Calculated properties

WO3 in Fd-3m
functional: r²SCAN+U
density: 5.72 g/cm³
energy above competing phases: 46 meV/atom
experimental value: WO3 (P21/c): density 7.16 g/cm³

ordered CuGa<sub>0.5</sub>Al<sub>0.5</sub>Te<sub>2</sub> in I-4
functional: r²SCAN+rVV10
density: 5.64 g/cm³
energy above competing phases: 1 meV/atom
cohesive energy: 3.47 eV/atom

KCo<sub>2</sub>S<sub>2</sub> in I4/mmm
functional: r2SCAN
density: 3.98 g/cm³
energy above competing phases: 17 meV/atom
cohesive energy: 3.98 eV/atom
states at Fermi level: 0.37 per eV per atom

Zn2SnAs2I2 in P-4m2
functional: r²SCAN+rVV10
density: 5.23 g/cm³
cohesive energy: 2.70 eV/atom

CuTaO<sub>3</sub> in R-3c
functional: r²SCAN+U
density: 8.78 g/cm³
energy above competing phases: 47 meV/atom

NdWBO<sub>6</sub> in P2<sub>1</sub>
functional: r²SCANh
density: 6.53 g/cm³
energy above competing phases: 19 meV/atom

NaYCd<sub>2</sub>Te<sub>4</sub> in P-3m1
functional: r²SCAN+rVV10
density: 5.31 g/cm³
energy above competing phases: 42 meV/atom
cohesive energy: 3.27 eV/atom

Ca<sub>2</sub>FePdH<sub>6</sub> in P4/mmm
functional: r2SCAN
density: 4.37 g/cm³
energy above competing phases: 93 meV/atom
cohesive energy: 3.17 eV/atom
states at Fermi level: 0.08 per eV per atom

YNi4As2 in P42/mnm
functional: r2SCAN
density: 8.11 g/cm³
energy above competing phases: 9 meV/atom
cohesive energy: 4.70 eV/atom
states at Fermi level: 0.69 per eV per atom

NiHfGe<sub>2</sub>O<sub>7</sub> in P1
functional: r2SCAN
density: 5.99 g/cm³
energy above competing phases: 75 meV/atom
cohesive energy: 5.71 eV/atom

HgSbO<sub>3</sub> in P4<sub>1</sub>2<sub>1</sub>2
functional: r2SCAN
density: 8.67 g/cm³
energy above competing phases: 8 meV/atom
cohesive energy: 3.48 eV/atom

Pt<sub>3</sub>B<sub>2</sub> in P6<sub>3</sub>/mmc
functional: r2SCAN
density: 16.40 g/cm³
cohesive energy: 6.08 eV/atom
states at Fermi level: 0.139 per eV per atom